When V2ZrO7 (P63/mmc) is calculated with r²SCAN+U, the volume is 19.8 Å³/atom.

When Sr2LuTaO6 (R-3) is calculated with r²SCAN+rVV10, the volume is 13.8 Å³/atom.